compound  system  theory  remark  thermochemical threshold energy at 0 K [eV]
the gas-phase dissociative ionization e⁻ + TeH(hmds) → Te(hmds) + H⁺ + 2 e⁻  hmds: bis(trimethylsilyl)amido  ωB97M-V//ωB97X-D3(BJ)  not checked against measurements  16.01
the gas-phase dissociative electron attachment e⁻ + Ga(OH)(Me-amd)2 → Ga(Me-amd)2 + OH⁻  Me-amd: N,N'-dimethylacetamidinato  B2GP-PLYP-D3(BJ)//ωB97X-D3(BJ)  not checked against measurements  2.90
gas-phase ion-pair formation e⁻ + La(OH)(OEt)2 → La(OH)(OEt)⁺ + OEt⁻ + e⁻  -  r2SCAN-D4//ωB97X-D3(BJ)  not checked against measurements  7.69
gas-phase dissociative ionization e⁻ + Fe(chd)(CO)3 → Fe(chd)(CO)2 + CO⁺ + 2 e⁻  chd: 1,3-cyclohexadiene  PBE0-D3(BJ)//ωB97X-D3(BJ)  not checked against measurements; the double hybrid and the other functionals disagree; a ground state's spin is unsure  16.01
gas-phase dissociative ionization e⁻ + LaCl3(NMe3) → LaCl2(NMe3) + Cl⁺ + 2 e⁻  -  B2GP-PLYP-D3(BJ)//ωB97X-D3(BJ)  not checked against measurements  18.58
gas-phase dissociative ionization e⁻ + SnF(hmds) → Sn(hmds) + F⁺ + 2 e⁻  hmds: bis(trimethylsilyl)amido  r2SCAN-D4//ωB97X-D3(BJ)  not checked against measurements  22.81
gas-phase ion-pair formation e⁻ + 4-MeOC6H4NH2 → C6H6NO⁺ (SMILES Nc1ccc([O])cc1) + CH3⁻ + e⁻  parent molecule: 4-methoxyaniline  CCSD(T)//ωB97X-D3(BJ)  not checked against measurements  9.34
gas-phase dissociative electron attachment e⁻ + Ru(CO)2(tBu-dad) → Ru(CO)2⁻ + tBu-dad  tBu-dad: 1,4-di-tert-butyl-1,4-diazabutadiene  B2GP-PLYP-D3(BJ)//ωB97X-D3(BJ)  not checked against measurements; a ground state's spin is unsure  1.38
gas-phase dissociative electron attachment e⁻ + NbCl4(NHtBu) → NbCl3(NHtBu) + Cl⁻  -  B2GP-PLYP-D3(BJ)//ωB97X-D3(BJ)  not checked against measurements  -0.45
gas-phase ion-pair formation e⁻ + AlCl3(NMe3) → AlCl2(NMe3)⁺ + Cl⁻ + e⁻  -  CCSD(T)//ωB97X-D3(BJ)  not checked against measurements  7.67
gas-phase dissociative electron attachment e⁻ + NbO(OH)(OiPr)2 → NbO(OiPr)2 + OH⁻  -  B2GP-PLYP-D3(BJ)//ωB97X-D3(BJ)  not checked against measurements  3.42
gas-phase dissociative ionization e⁻ + IrCp(vtms)(CO) → Ir(vtms)(CO) + Cp⁺ + 2 e⁻  vtms: vinyltrimethylsilane  r2SCAN-D4//ωB97X-D3(BJ)  not checked against measurements  12.12
gas-phase dissociative ionization e⁻ + PMe2(OtBu) → PMe(OtBu)⁺ + CH3 + 2 e⁻  -  CCSD(T)//ωB97X-D3(BJ)  not checked against measurements  9.81
gas-phase dissociative ionization e⁻ + La(NHMe)3 → La(NHMe)2 + NHMe⁺ (rearranged) + 2 e⁻  -  r2SCAN-D4//ωB97X-D3(BJ)  not checked against measurements  9.65
gas-phase ion-pair formation e⁻ + NbCl5(NMe3) → NbCl5⁻ + NMe3⁺ + e⁻  -  PBE0-D3(BJ)//ωB97X-D3(BJ)  not checked against measurements  5.29
dissociative electron attachment to gas-phase MoCl<sub>5</sub>(OH) yielding Cl⁻ and MoCl<sub>4</sub>(OH)  -  CCSD(T)//ωB97X-D3(BJ)  not checked against measurements; some of this molecule's thresholds have a large triples correction  -2.21
gas-phase dissociative ionization e⁻ + GaF3(SMe2) → GaF2(SMe2) + F⁺ + 2 e⁻  -  CCSD(T)//ωB97X-D3(BJ)  not checked against measurements  22.98
the gas-phase dissociative ionization e⁻ + InCp3 → InCp2 + Cp⁺ + 2 e⁻  -  B2GP-PLYP-D3(BJ)//ωB97X-D3(BJ)  not checked against measurements  10.40
gas-phase dissociative ionization e⁻ + Sc(NH2)(OEt)2 → Sc(NH2)(OEt) + OEt⁺ (rearranged) + 2 e⁻  -  ωB97M-V//ωB97X-D3(BJ)  not checked against measurements  11.24
capture of a free electron by vapor-phase Cr(CO)<sub>4</sub>(N<sub>2</sub>) with dissociation to Cr(CO)<sub>3</sub>(N<sub>2</sub>)⁻ + CO  -  B2GP-PLYP-D3(BJ)//ωB97X-D3(BJ)  not checked against measurements; the double hybrid and the other functionals disagree; spin-contaminated  1.31
gas-phase ion-pair formation e⁻ + SnMe3(NSi2H6) → SnMe3⁺ + NSi2H6⁻ + e⁻  -  CCSD(T)//ωB97X-D3(BJ)  not checked against measurements  7.23
gas-phase dissociative electron attachment e⁻ + BMe2(Me-amd) → BMe(Me-amd) + CH3⁻  Me-amd: N,N'-dimethylacetamidinato  CCSD(T)//ωB97X-D3(BJ)  not checked against measurements  3.39
the gas-phase dissociative ionization e⁻ + Cr(CO)5(PF3) → Cr(CO)4(PF3) + CO⁺ + 2 e⁻  -  PBE0-D3(BJ)//ωB97X-D3(BJ)  not checked against measurements  15.93
gas-phase ion-pair formation e⁻ + YH(tBu)2 → Y(tBu)2⁺ (rearranged) + H⁻ + e⁻  -  PBE0-D3(BJ)//ωB97X-D3(BJ)  not checked against measurements  7.17